Computed values

Compound; Symmetry; System; Method; Remark; Result; lab value
NbMnCoGa; F-43m; neutral vacant cobalt site, supercell size: 32 atoms, reference: pure elements; r²SCAN; -; energy of formation 2.06 eV; -
SrZn4Ge3; P4/mmm; -; BEEF-vdW; -; average DOS within approximately ±0.4 eV of the Fermi level 0.223 states/eV per atom; -
4H-metallic silver; P6_3/mmc; (10-11) slab, 6.6 Å thick; CHGNet 0.3.0 (machine-learned potential); -; surface formation energy 0.55 J/m^2; Ag (Fm-3m): mean surface energy = 1.13 J/m²
TaPd7; C2/m; gold replacing palladium (next to 8 Pd and 4 Ta), substitution level 1/28; HSE; -; average DOS within approximately ±0.4 eV of the Fermi level 0.313 states/eV per atom; -
MgMnIn4S8; R3m; antimony replacing sulfur (next to 3 In and 1 Mg), substitution level 1/16; r²SCAN; not the ground state; energy of substitution 3.10 eV; -
γ-indium(II) selenide; R3m; iron replacing selenium (site 1 of 2), substitution level 1/14; r²SCAN+rVV10; -; "lattice parameter a 4.012 angstrom; lattice parameter c 24.33 angstrom; ⟨d⟩ from the doped site to its 3 NNs 2.824 angstrom; relative change in mean atomic volume -4.325 %"; -
RuB2; Pmmn; (110) surface, 9.7 Å film; BLYP; -; work function φ 4.76 eV; -
BaLaZn2Si2; P-3m1; gallium replacing zinc, substitution level 1/8; r²SCAN; -; energy of substitution -0.35 eV; -